| formula | symmetry | case | theory | result |
|---|---|---|---|---|
| PtSeTe(11-20) surface | P3m1, no. 156 | t$_{film}$ = 3.9 Å | PBE | ⟨d$_{NN}$⟩ 2.467 angstrom; extent of the slab's atomic coordinates along the surface normal 2.750 angstrom; minimum nearest-neighbour distance 2.387 angstrom |
| HfZrTi$_{2}$O$_{8}$(100) surface | I-4m2, no. 119 | t$_{film}$ = 3.4 Å | PBE | ⟨d$_{NN}$⟩ 1.870 angstrom; extent of the slab's atomic coordinates along the surface normal 2.510 angstrom; minimum nearest-neighbour distance 1.838 angstrom |
| zinc-blende InP | F-43m | (110) surface, 10.5 Å film | PBE | ⟨d$_{NN}$⟩ 2.560 angstrom; extent of the slab's atomic coordinates along the surface normal 8.871 angstrom; minimum nearest-neighbour distance 2.538 angstrom |
| RbInS2 | I-42d | (110) surface, 7.8 Å film | PBEsol | ⟨d$_{NN}$⟩ 2.601 angstrom; extent of the slab's atomic coordinates along the surface normal 6.574 angstrom; minimum nearest-neighbour distance 2.310 angstrom |
| Ga$_{3}$AsSb$_{2}$(11-20) surface | P3m1, no. 156 | t$_{film}$ = 4.3 Å | PBE | ⟨d$_{NN}$⟩ 2.545 angstrom; extent of the slab's atomic coordinates along the surface normal 2.912 angstrom; minimum nearest-neighbour distance 2.440 angstrom |
| AuCuSnBi(11-20) surface | P3m1, no. 156 | t$_{film}$ = 8.7 Å | r2SCAN | ⟨d$_{NN}$⟩ 2.666 angstrom; extent of the slab's atomic coordinates along the surface normal 6.742 angstrom; minimum nearest-neighbour distance 2.622 angstrom |
| RhCuAl$_{2}$(110) surface | P4/mmm, no. 123 | t$_{film}$ = 6.3 Å | PBEsol | ⟨d$_{NN}$⟩ 2.542 angstrom; extent of the slab's atomic coordinates along the surface normal 4.360 angstrom; minimum nearest-neighbour distance 2.494 angstrom |
| Ga$_{3}$AlN$_{3}$P(010) surface | Cm, no. 8 | t$_{film}$ = 6.7 Å | r2SCAN | ⟨d$_{NN}$⟩ 1.917 angstrom; extent of the slab's atomic coordinates along the surface normal 6.451 angstrom; minimum nearest-neighbour distance 1.814 angstrom |
| alpha-SnO | P4/nmm | sheet, 2 layers | r2SCAN+rVV10 | ⟨d$_{NN}$⟩ 2.221 angstrom; out-of-plane distance between the outermost atoms 7.183 angstrom; average interlayer distance d 4.842 angstrom |
| platinum digermanide | - | (010) slab, about 12 Å thick, with aluminum in place of the outermost germanium | PBEsol | ⟨d$_{NN}$⟩ 2.467 angstrom; out-of-plane distance between the outermost atoms 10.38 angstrom; nearest-neighbour distance from a substitution site to the rest of the slab 2.439 angstrom |
| BiCrS2Br2 | Pmm2 | sheet, 2 layers | rev-vdW-DF2 | ⟨d$_{NN}$⟩ 2.592 angstrom; out-of-plane distance between the outermost atoms 14.65 angstrom; average interlayer distance d 8.355 angstrom |
| B1 hafnium mononitride(001) surface | - | t$_{film}$ = 4.5 Å | PBE | ⟨d$_{NN}$⟩ 2.236 angstrom; extent of the slab's atomic coordinates along the surface normal 2.357 angstrom; minimum nearest-neighbour distance 2.236 angstrom |
| BaLa$_{2}$HfO$_{6}$ | - | (001) slab, slab thickness of about 9 Å, indexed in the ordered cell, La atoms nearest the surface replaced with Y | PBEsol | ⟨d$_{NN}$⟩ 2.157 angstrom; out-of-plane distance between the outermost atoms 7.695 angstrom; nearest-neighbour distance from a substitution site to the rest of the slab 2.101 angstrom |
| hafnium dioxide(100) surface | Pca2$_{1}$, no. 29 | t$_{film}$ = 10.5 Å | PBE | ⟨d$_{NN}$⟩ 2.010 angstrom; extent of the slab's atomic coordinates along the surface normal 10.25 angstrom; minimum nearest-neighbour distance 1.965 angstrom |
| CaFI(11-20) surface | P6$_{3}$/mmc, no. 194 | t$_{film}$ = 11.0 Å | PBE | ⟨d$_{NN}$⟩ 2.474 angstrom; extent of the slab's atomic coordinates along the surface normal 8.998 angstrom; minimum nearest-neighbour distance 2.150 angstrom |
| Au$_{4}$N$_{3}$F$_{3}$(100) surface | C2, no. 5 | t$_{film}$ = 9.0 Å | PBE | ⟨d$_{NN}$⟩ 1.984 angstrom; extent of the slab's atomic coordinates along the surface normal 9.036 angstrom; minimum nearest-neighbour distance 1.855 angstrom |
| TiNiCu(110) surface | I4mm, no. 107 | t$_{film}$ = 4.3 Å | LDA | ⟨d$_{NN}$⟩ 2.330 angstrom; extent of the slab's atomic coordinates along the surface normal 2.216 angstrom; minimum nearest-neighbour distance 2.309 angstrom |
| PdNiSi2 | Pmn21 | (010) surface, 5.4 Å film | PBEsol | ⟨d$_{NN}$⟩ 2.328 angstrom; extent of the slab's atomic coordinates along the surface normal 4.236 angstrom; minimum nearest-neighbour distance 2.266 angstrom |
| Si3GeC2 | Cc | (010) surface, 10.1 Å film | PBEsol | ⟨d$_{NN}$⟩ 1.947 angstrom; extent of the slab's atomic coordinates along the surface normal 9.496 angstrom; minimum nearest-neighbour distance 1.783 angstrom |
| delta-Pd$_{2}$Al$_{3}$(0001) surface | P-3m1, no. 164 | t$_{film}$ = 5.2 Å | PBE | ⟨d$_{NN}$⟩ 2.570 angstrom; extent of the slab's atomic coordinates along the surface normal 3.360 angstrom; minimum nearest-neighbour distance 2.557 angstrom |
| rock-salt niobium(IV) carbide(001) surface | - | t$_{film}$ = 11.2 Å | PBE | ⟨d$_{NN}$⟩ 2.182 angstrom; extent of the slab's atomic coordinates along the surface normal 9.059 angstrom; minimum nearest-neighbour distance 2.096 angstrom |
| barium metatantalate(100) surface | Pbam, no. 55 | t$_{film}$ = 9.1 Å | PBEsol | ⟨d$_{NN}$⟩ 1.998 angstrom; extent of the slab's atomic coordinates along the surface normal 8.355 angstrom; minimum nearest-neighbour distance 1.826 angstrom |
| cubic aluminium phosphide(110) surface | - | t$_{film}$ = 5.8 Å | PBEsol | ⟨d$_{NN}$⟩ 2.345 angstrom; extent of the slab's atomic coordinates along the surface normal 4.248 angstrom; minimum nearest-neighbour distance 2.327 angstrom |
| B2 cobalt monoaluminide(110) surface | - | t$_{film}$ = 9.9 Å | LDA | ⟨d$_{NN}$⟩ 2.389 angstrom; extent of the slab's atomic coordinates along the surface normal 8.132 angstrom; minimum nearest-neighbour distance 2.345 angstrom |
| NiPt(10-10) surface | R-3m, no. 166 | t$_{film}$ = 5.4 Å | PBEsol | ⟨d$_{NN}$⟩ 2.498 angstrom; extent of the slab's atomic coordinates along the surface normal 4.564 angstrom; minimum nearest-neighbour distance 2.428 angstrom |
| tetragonal strontium titanium oxide(100) surface | I4/mcm, no. 140 | t$_{film}$ = 11.0 Å | PBEsol | ⟨d$_{NN}$⟩ 1.985 angstrom; extent of the slab's atomic coordinates along the surface normal 10.26 angstrom; minimum nearest-neighbour distance 1.754 angstrom |
| RhPtO$_{4}$(010) surface | Cmmm, no. 65 | t$_{film}$ = 12.8 Å | PBEsol | ⟨d$_{NN}$⟩ 1.957 angstrom; extent of the slab's atomic coordinates along the surface normal 12.08 angstrom; minimum nearest-neighbour distance 1.917 angstrom |
| PbO | P4/nmm | sheet, 3 layers | rVV10 | ⟨d$_{NN}$⟩ 2.362 angstrom; out-of-plane distance between the outermost atoms 12.51 angstrom; average interlayer distance d 5.052 angstrom |
| vanadium(IV) oxide | - | (100) slab, about 9 Å thick, with selenium in place of the outermost oxygen | PBE | ⟨d$_{NN}$⟩ 1.948 angstrom; out-of-plane distance between the outermost atoms 10.40 angstrom; nearest-neighbour distance from a substitution site to the rest of the slab 2.442 angstrom |
| B4 zinc(II) oxide(10-10) surface | - | t$_{film}$ = 8.5 Å | PBE | ⟨d$_{NN}$⟩ 1.925 angstrom; extent of the slab's atomic coordinates along the surface normal 6.655 angstrom; minimum nearest-neighbour distance 1.867 angstrom |
| TaTiO4 | Cmmm | (010) surface, 13.6 Å film | PBE | ⟨d$_{NN}$⟩ 1.979 angstrom; extent of the slab's atomic coordinates along the surface normal 12.98 angstrom; minimum nearest-neighbour distance 1.869 angstrom |
| L11 NiCu(10-10) surface | - | t$_{film}$ = 5.7 Å | PBEsol | ⟨d$_{NN}$⟩ 2.410 angstrom; extent of the slab's atomic coordinates along the surface normal 4.796 angstrom; minimum nearest-neighbour distance 2.350 angstrom |